cubic Ti₂CaSrO₆ (space group Fm3̄m) was studied in GGA-PBEsol, where its unit-cell parameter a equals 7.742 Å, its density equals 4.573 g cm⁻³ and its mean nearest-neighbor separation equals 2.096 Å.
Within GGA-PBEsol, WTeReS9 (space group P3m1) is found to have a density of 3.798 g cm⁻³, a mean nearest-neighbor separation of 2.259 Å, a unit-cell parameter a of 6.735 Å, a unit-cell parameter c of 8.749 Å and an average S-site bond length (2 nearest neighbors) of 2.542 Å.
hexagonal NbNaSeS (space group P6̄m2) (-0.75% axial strain in the [0001] direction) was studied in LDA, where its electron effective mass m* equals 0.51 m₀.
monoclinic Pd₃CoGeSi₃ (space group Pm) was studied in PET-OMat-S (machine-learned potential) (remark: without LO-TO splitting), where its highest Γ-point phonon frequency equals 368 cm⁻¹.
hexagonal GaInY₂O₆ (space group P6̄m2) was studied in GGA-PBE, where its electron effective mass m* equals 0.37 m₀.
Within r2SCAN+D4, As2AlB3N6 (space group P3m1) (at 2 GPa) is found to have an electronic density of states near the Fermi level (within about 0.4 eV) of 0.176 states/eV per atom.
Within LDA, triclinic ZnHg₃CdMgTe₆ (space group P1) is found to have an average volume per atom of 32 Å3/atom.
cubic ZnMgY₄S₈ (space group F4̄3m) (-0.75% axial strain in the [111] direction) was studied in GGA-PBEsol, where its average volume per atom equals 23 Å3/atom.